First-principles data

compound & space group & system & functional & remark & result \\
\hline
NbSiC$_{2}$ & #156 & (0001) in-plane biaxial strain of +1.6% & DFT-LDA & - & density of states within about 0.4 eV of the Fermi level 0.359 states/eV per atom \\
Ge$_{8}$Si$_{7}$C & #8 & external pressure of 2 GPa & MS2 & - & density of states within about 0.4 eV of the Fermi level 0.049 states/eV per atom \\
Au2Ga3AlP6 & Cm & - & PBE+D3 & - & density of states within about 0.4 eV of the Fermi level 0.270 states/eV per atom \\
CdTi$_{2}$Si & #139 & - & DFT (PBEsol) & - & density of states within about 0.4 eV of the Fermi level 0.765 states/eV per atom; highest zone-centre vibration of the computed cell 314.6 cm⁻¹; energy relative to the Pmmm order 2.056 meV/atom \\
FeP & #62 & cell parameters taken from FeAs & r2SCAN meta-GGA & doubtful: the average over energy may be far from the value at the Fermi level itself, and can even change the other way & density of states within about 0.4 eV of the Fermi level 0.291 states/eV per atom \\
Sn$_{3}$WS$_{3}$Se$_{5}$ & #156 & - & r²SCAN+rVV10 & - & density of states within about 0.4 eV of the Fermi level 0.214 states/eV per atom \\
TaSiCSn & #156 & - & DFT (PBE) & - & density of states within about 0.4 eV of the Fermi level 0.647 states/eV per atom \\
Nb$_{4}$Ta$_{4}$SiCN$_{4}$ & #21 & - & DFT (PBE) & - & density of states within about 0.4 eV of the Fermi level 0.425 states/eV per atom \\
ZrHfAl$_{4}$C$_{5}$ & #160 & external pressure of 6 GPa & DFT (PBE) & - & density of states within about 0.4 eV of the Fermi level 0.152 states/eV per atom \\
CuPt$_{5}$Mn$_{6}$ & #47 & (010) plane strained biaxially by -2.4%, remaining dimensions unchanged & DFT (PBE) & - & density of states within about 0.4 eV of the Fermi level 0.653 states/eV per atom; spin polarisation near the Fermi level -16.30 %; largest spin moment on one atom 3.709 μB; energy relative to the unstrained cell 20.27 meV/atom \\
TiCrCN & #47 & (001) in-plane biaxial strain of +2.4% & r²SCAN+rVV10 & - & density of states within about 0.4 eV of the Fermi level 0.077 states/eV per atom; largest spin moment on one atom 2.600 μB \\
Nb$_{3}$Si & #82 & (001) in-plane biaxial strain of -2.25% & AM05 & - & density of states within about 0.4 eV of the Fermi level 0.716 states/eV per atom \\
RuPbO$_{3}$ & #74 & - & DFT-LDA & - & density of states within about 0.4 eV of the Fermi level 0.750 states/eV per atom; spin polarisation near the Fermi level -11.47 %; largest spin moment on one atom 0.603 μB \\
Mo$_{2}$WNbS$_{8}$ & #44 & (010) in-plane biaxial strain of +3% & r2SCAN meta-GGA & doubtful & density of states within about 0.4 eV of the Fermi level 0.212 states/eV per atom \\
MnIr3 & Cmcm & +2% biaxial strain in the (001) plane, other dimensions held & DFT (PBEsol) & - & density of states within about 0.4 eV of the Fermi level 0.993 states/eV per atom; largest spin moment on one atom 2.294 μB; energy relative to the unstrained cell 23.66 meV/atom; mean in-plane stress, positive in tension 13.40 GPa \\
Ti$_{2}$WNbO$_{8}$ & #8 & (001) in-plane biaxial strain of -0.5% & WC & - & density of states within about 0.4 eV of the Fermi level 0.208 states/eV per atom \\
AlTa$_{6}$GeC$_{4}$ & #187 & - & PBEsol+SOC & - & density of states within about 0.4 eV of the Fermi level 0.323 states/eV per atom \\
In$_{4}$AuNi$_{7}$ & #10 & - & WC & - & density of states within about 0.4 eV of the Fermi level 0.717 states/eV per atom \\
VHf$_{4}$Ta$_{3}$Si$_{8}$ & #25 & - & DFT (PBE) & - & density of states within about 0.4 eV of the Fermi level 0.510 states/eV per atom \\
Nb$_{3}$CN$_{2}$ & #12 & - & DFT-LDA & - & density of states within about 0.4 eV of the Fermi level 0.429 states/eV per atom \\
AgCuIn$_{2}$Na$_{12}$O$_{8}$ & #38 & - & DFT (PBE) & - & density of states within about 0.4 eV of the Fermi level 0.146 states/eV per atom \\
MnPtO$_{2}$ & #123 & cell parameters taken from PdMnO$_{2}$ & DFT (PBE) & - & density of states within about 0.4 eV of the Fermi level 0.370 states/eV per atom; largest spin moment on one atom 4.391 μB \\
Ni$_{7}$Si$_{4}$ & #187 & (0001) in-plane biaxial strain of -1.5% & SCAN & - & density of states within about 0.4 eV of the Fermi level 0.441 states/eV per atom \\
Ta$_{6}$O$_{13}$ & #12 & (001) in-plane biaxial strain of +0.8% & DFT (PBE) & - & density of states within about 0.4 eV of the Fermi level 0.286 states/eV per atom; energy relative to the unstrained cell 2.021 meV/atom; mean in-plane stress, positive in tension 3.136 GPa \\